DFT results

Calculations on C2 Nb1 Ta1 [P4/mmm] with optB86b-vdW yield a K_0 of 321 GPa.
With PET-OMat-S (machine-learned potential), we obtain for Cd1 Fe2 O6 Sr3 [C2/m] a K_0 of 87 GPa.
Calculations on Nb1 Ta1 W2 [C2/c] with PET-OMAD-S (machine-learned potential) yield a K_0 of 225 GPa.
With GGA-PBE, we obtain for Mg1 S2 Se1 Zn2 [P3m1] a K_0 of 60 GPa.
With PET-OMat-S (machine-learned potential), we obtain for Cl1 P1 Zn2 [P3m1] a K_0 of 23 GPa.
As measured, Cu (Fm-3m) has a bulk modulus of 140 GPa (293 K, soft). Calculations on hcp copper with BLYP yield a K_0 of 123 GPa.
With GGA-PBE, we obtain for Al2 Co1 Cu1 [Fm-3m] a K_0 of 148 GPa.
With MACE-MPA-0 (machine-learned potential), we obtain for strontium aluminum tantalate [P4/mmm] (constrained to the Ba2AlTaO6 lattice) a K_0 of 117 GPa.
With GGA-PBE, we obtain for Al1 N4 Sc2 Y1 [R3m] a K_0 of 192 GPa.
With LDA, we obtain for Ga1 In1 Se1 Te1 [R3m] a K_0 of 28 GPa.
Calculations on fluorite-type chromium dihydride with SevenNet-l3i5 (machine-learned potential) (remark: not the ground state) yield a K_0 of 215 GPa.
With PET-MAD-S 1.6 (machine-learned potential), we obtain for Se5 Sn3 Te1 [P31m] a K_0 of 23 GPa.
Calculations on Cu1 In1 Pt2 [P4/mmm] with GGA-PBEsol yield a K_0 of 198 GPa.
With GGA-PBEsol, we obtain for Li2TaPO6 [R3] a K_0 of 186 GPa.
Calculations on C4 Pb1 Si3 [P3m1] with PET-OMat-S+D3(BJ) (machine-learned potential) yield a K_0 of 170 GPa.
With GGA-PBE, we obtain for Al3 As1 Sb2 [I-4m2] a K_0 of 54 GPa.